First-principles data

Q: What does r2SCAN+rVV10 give for the removal of one surface atom as H2O(g) on initially bare MgO(100), after adsorbing 11.4 HCl per nm² (1.41 nm² cell) (remark: not checked against measurements; a rebuilt layer, which a real surface needn't reach; an upper bound)?
A: The removal energy (at the easiest site found, with any ligands taken from the surface) is 1.29 eV.

Q: What does PBE0-D3(BJ)/SMD//B3LYP-D4 give for aqueous-phase rupture of the Si–O linkage by the OH⁻ ion in hafnium silicate modeled as the cluster Si(OH)₃-OHf(OH)₃ (explicit solvation by 3 further H2O, 1 mol dm⁻³ etchant, by an associative mechanism) (remark: this method missed its lab check; includes the metal's uptake of water; the metal may hold too few waters; forms with a further bridge, which can be much lower, were left out)?
A: The Gibbs energy of the reactant complex relative to the separated reactants (25 °C) is -70.5 kJ/mol, the Gibbs energy of the first transition state relative to the separated reactants (Si-O forms, 25 °C) is 14.3 kJ/mol, the Gibbs energy of the first intermediate relative to the separated reactants (adduct, 25 °C) is 2.2 kJ/mol, the Gibbs energy of the second intermediate relative to the separated reactants (adduct, 25 °C) is -17.3 kJ/mol, the Gibbs energy of the third transition state relative to the separated reactants (Si-O breaks, 25 °C) is -3.2 kJ/mol and the Gibbs energy of the product complex relative to the separated reactants (25 °C) is -55.1 kJ/mol.

Task: estimate the r²SCAN result for the point defect C(N) in β-silicon nitride (N site surrounded by 3 Si atoms averaging 1.74 Å away, m_tot(q = 0) = 1 μB, m_tot(q = -1) = 0 μB, q = 0 not in its ground-state configuration) (remark: this method missed its lab check).
Answer: transition level above valence band (0/-1) 1.43 eV and transition level below conduction band (0/-1) 3.56 eV

Task: estimate the r2SCAN+rVV10 result for m-phase ZrO₂ (P21/c), Ca dopant at 3.12% of cation sites, O vacancies at 1.56% (charge-compensating) and 1.56% (uncompensated) of O sites (unstressed, disorder represented by a single Zr₃₁CaO₆₂ quasirandom cell) (remark: not checked against measurements).
Answer: shortest edge of the pseudocubic cell 5.137 Å, middle edge of the pseudocubic cell 5.231 Å and longest edge of the pseudocubic cell 5.298 Å

Q: What does PBEsol ΔSCF on r2SCAN+rVV10 geometries give for a B atom (in C6H19BHfN3O2; bonded to 2 O, and to O of the surface) of the adsorbed product of the step B-O-H* + Hf(NMe2)4 → B-O-Hf(NMe2)3* + HNMe2 (earlier: BCl3 binds at O-H and loses Cl as HCl, then H2O replaces the grafted group's Cl with OH, releasing HCl (twice)) on α-cristobalite SiO2(101) with 4.9 single silanols per nm² (coverage 0.61 per nm²) (remark: not checked against measurements; the product may have lower forms; less sure, as electrons probably drifted into a level that the hole pulls down)?
A: The core-level B 1s binding-energy shift (relative to B bonded to 3 Cl in gaseous BCl3) is -1.76 eV.

Q: What does rev-vdW-DF2 give for the H-transfer step from adsorbed CH₂NH to the Ir(111) surface, CH₂NH* → CHNH* + H* (remark: the saddle has no imaginary mode on a rigid slab)?
A: The C-H distance in the transition state (breaking bond) is 1.30 Å, the net Bader charge on the adsorbate in the transition state is -0.23 e and the zero-point correction to the forward barrier is -0.15 eV.

Q: What does ωB97M-V//ωB97X-D3(BJ) give for the gas-phase reaction Al(CH3CH(CH3)O)(CH3)2 + SiF(OSiH3)3 → Al(CH3)2F + Si(OSiH3)3(OCH(CH3)2) (second reactant: a molecular model of a fluoride; surface modeled: silica) (remark: not checked against measurements; the pair has a much lower bound form, so the molecule may stay on the site instead)?
A: The reaction enthalpy at 298 K is -22.4 kJ/mol, the Gibbs energy of reaction at 100 °C and 1 bar is -19.0 kJ/mol, the Gibbs energy of reaction at 200 °C and 1 bar is -17.9 kJ/mol, the Gibbs energy of reaction at 300 °C and 1 bar is -16.8 kJ/mol and the Gibbs energy of reaction at 400 °C and 1 bar is -15.7 kJ/mol.

Q: What does HSE give for V(In)-Hf(In) in monoclinic IGZO (InGaZnO₄) [P2/m] (cation-ordered supercell, global-minimum configuration found per charge state) (remark: the supercell may bias an open shell's anisotropy; not checked against measurements)?
A: The lowest principal value of the elastic dipole (positive if it expands the crystal) (charge -1, Fermi level at the valence band top) is -2.0 eV, the middle principal value of the elastic dipole (positive if it expands the crystal) (charge -1, Fermi level at the valence band top) is 0.7 eV and the highest principal value of the elastic dipole (positive if it expands the crystal) (charge -1, Fermi level at the valence band top) is 3.0 eV.

Q: What does r2SCAN-D4//ωB97X-D3(BJ) give for the product complex for the gas-phase ligand-exchange reaction ZrF₄ + AlCl₃ → ZrClF₃ + AlCl₂F (multiplicity = 1) (remark: not checked against measurements)?
A: The enthalpy at 298 K relative to the separated reactants is -151.6 kJ/mol.

Q: What does r2SCAN on r2SCAN+rVV10 geometries give for a Si atom (in CH3Si; bonded to C, and to 2 Ru and Al of the surface) of reacted SiMeCl3 (split into CH3Si (on Al and Ru) and 3 × Cl (on Al and Ru)) on bare RuAl(110) (coverage 1.00 per nm²) (remark: other products may be lower)?
A: The Bader charge of Si (ground state) is 1.33 e, the Bader charge of Si (with the core hole, counting its charge) is 0.16 e and the adsorbate's gain of Bader electrons with the core hole (which overstates the charge transfer) is 1.82.

Q: What does harmonic transition-state theory on r2SCAN+rVV10//rev-vdW-DF2 give for the reaction MoF5* + SiI3* → MoF4* + SiFI3* on Si-terminated tetragonal MoSi2(112) (remark: the same calculation in rev-vdW-DF2 missed its lab check on barriers; an adsorbate has partly split; only an estimate, as no saddle converged)?
A: The log10 of the backward rate constant in s⁻¹ (300 °C, per site at unit coverages) is -20.1.

Q: What does HSE give for interstitial Mo in Pb2ZrTiO6 [R3m] (remark: this charge state isn't settled)?
A: The distance from the Mo atom to its nearest neighbour, O (charge +6) is 1.83 Å, the distance from the Mo atom to its nearest neighbour, O (charge +4) is 1.95 Å, the distance from the Mo atom to its nearest neighbour, O (charge +3) is 2.04 Å, the distance from the Mo atom to its nearest neighbour, O (charge +2) is 2.07 Å, the distance from the Mo atom to its nearest neighbour, O (charge +1) is 2.11 Å and the distance from the Mo atom to its nearest neighbour, O (charge 0) is 2.15 Å.